Pt$_4$Rh$_2$NiAl$_7$ (space group C2/m) by r2SCAN -> crystal density 10.62 g cm⁻³, mean nearest-neighbour (NN) spacing 2.548 Å, lattice parameter a 13.65 Å, length of lattice vector b 4.116 Å, unit-cell edge length c 8.869 Å, lattice angle β of the conventional cell 129.3 deg
CdAg$_4$As$_2$ (space group R$\bar{3}$m) by PBEsol -> ΔE$_f$ 0.09 eV per atom
Pb$_4$SnSTe$_4$ (space group I4/mmm) by PBEsol (remark: without LO-TO splitting) -> highest phonon wavenumber at q = 0 (without LO–TO splitting) 200 cm^-1
Fe$_2$Co$_9$Cu (space group P4/mmm) by r2SCAN -> density of states N(E) averaged over approximately E$_F$ ± 0.4 eV 0.751 states/eV per atom, spin polarization near the Fermi level -63.60 %, maximum atom-resolved spin moment 2.869 Bohr magnetons
Mg$_6$AgGa$_2$ (space group P$\bar{6}$2m) by MS2 -> calculated VBM–CBM gap 0.00 eV
Co$_9$AgSn$_2$ (space group P$\bar{3}$m1) by r2SCAN -> net magnetization 1.23 μB/atom
rutile MgF$_2$, +3% biaxial strain parallel to (110) by r2SCAN -> out-of-plane strain normal to (110) -1.081 %
corundum-type V$_2$O$_3$, under biaxial strain of +1% in the (11$\bar{2}$0) plane, other dimensions fixed by r2SCAN -> density of states N(E) averaged over approximately E$_F$ ± 0.2 eV 0.487 states/eV per atom, spin polarization near the Fermi level 100 %, maximum atom-resolved spin moment 1.906 Bohr magnetons, elastic strain energy 2.597 meV/atom, mean in-plane stress σ$_∥$ (positive = tensile) 4.813 GPa [experimental value: unstrained V2O3 (R-3c): ordered moment = 1.2 μB (for V)]
C$_7$H$_5$I$_2$NO$_2$ (space group P$\bar{1}$) by r2SCAN (remark: doubtful) -> effective mass of electrons 7.02 mₑ
ZnHgSSe (space group P3m1), -1.5% biaxial strain in the (10-10) plane by r2SCAN -> elastic strain energy 3.678 meV/atom, mean in-plane stress σ$_∥$ (positive = tensile) -1.457 GPa
Mg$_3$Nb$_2$O$_8$ (space group C2/m) by DD-RSH-CAM -> calculated smallest direct gap 7.755 eV, median energy of optical excitations 11.81 eV
LaOsAl$_4$ (space group Pmma), +1.2% biaxial strain parallel to (010) by BEEF-vdW (remark: doubtful) -> elastic strain energy 2.735 meV/atom
V3Pt5 (space group Cmmm) by HSE06 -> density of states N(E) averaged over approximately E$_F$ ± 0.4 eV 0.680 states/eV per atom
CsKNa2Cd4P4 (space group I4mm) by WC (remark: doubtful: the gap is so narrow that the bands may be inverted) -> directional harmonic mean hole mass ⟨1/m$_h$*⟩⁻¹ 0.526 mₑ
K$_5$CuBi$_2$ (space group R$\bar{3}$m) by SCAN (remark: doubtful: it includes the strain energy of another functional's geometry) -> ΔE$_f$ -0.38 eV per atom
Sr$_6$IrO (space group P$\bar{3}$1m) by LDA (remark: doubtful: it includes the strain energy of another functional's geometry) -> ΔE$_f$ -0.70 eV per atom
YAgSSe (space group P2$_1$), at p = 6 GPa by optB88-vdW -> effective mass of electrons 0.51 mₑ
InGa2 (space group I4/mmm), +2% biaxial strain in the (001) plane by r2SCAN+SOC -> calculated VBM–CBM gap 0.00 eV
Ti$_6$InBi (space group Pm$\bar{3}$) by r2SCAN -> lattice parameter a 5.267 Å, crystal density 6.943 g cm⁻³, mean nearest-neighbour (NN) spacing 2.685 Å
Ca$_3$CuN$_2$O (space group P4/mmm) by HSE06 -> V/N 15.0 Å3/atom
TiPd (space group P4/nmm) by PBEsol+DMFT -> highest long-lived on-site d-electron moment in the paramagnetic (PM) phase 0.164 Bohr magnetons, largest instantaneous d-shell magnetic moment 1.655 Bohr magnetons, quasiparticle mass renormalisation 1.164
PbCdSnS$_3$ (space group Imm2) by HSE06 -> calculated VBM–CBM gap 0.74 eV
ordered Tl$_2$Cd$_{0.5}$Hg$_{0.5}$SiTe$_4$ (space group P$\bar{4}$2m) by r2SCAN -> lattice parameter a 8.561 Å, unit-cell edge length c 7.141 Å, crystal density 7.003 g cm⁻³, mean nearest-neighbour (NN) spacing 2.836 Å
Ba$_2$SrInO (space group P4/mmm) by PBEsol -> lowest optical phonon frequency at Γ (imaginary shown as negative) 51.15 cm^-1
Pt$_2$Li (space group Fd$\bar{3}$m) by PET-OMAD-S (machine-learned potential) -> ΔE$_f$ -0.36 eV per atom
Mo$_4$Co$_3$Ni$_3$ (space group P3m1) by MACE-MPA-0 (machine-learned potential) -> lowest optical phonon frequency at Γ (imaginary shown as negative) -36.93 cm^-1
ordered Ga$_{1.5}$Al$_{0.5}$NSb (space group Pm) by PET-OMat-S (machine-learned potential) -> bulk modulus B$_0$ 45 GPa
ordered Hf$_{0.6}$Ti$_{0.4}$SSe (space group Cm), -1% biaxial strain parallel to (010) by r2SCAN+D3(BJ) -> elastic strain energy 1.329 meV/atom, mean in-plane stress σ$_∥$ (positive = tensile) -0.960 GPa
CaAu$_4$Bi$_4$ (space group I4/m) by PBEsol -> lowest optical phonon frequency at Γ (imaginary shown as negative) 31.05 cm^-1
PN$_2$Cl$_5$ (space group P1) by PBEsol+D3 (remark: doubtful: it includes the strain energy of another functional's geometry) -> ΔE$_f$ -0.55 eV per atom
NiPtSi$_4$ (space group P2$_1$2$_1$2) by MACE-MPA-0 (machine-learned potential) -> bulk modulus B$_0$ 146 GPa
ordered Cd$_{0.75}$Zn$_{0.25}$Se (space group R3m) by PET-MAD-S 1.6 (machine-learned potential) -> modulus of rigidity (Hill average) 17.65 GPa, Hill Young's modulus E$_H$ 47.43 GPa, c$_{11}$ 76.60 GPa, c$_{12}$ 37.29 GPa, c$_{13}$ 34.69 GPa, c$_{33}$ 89.41 GPa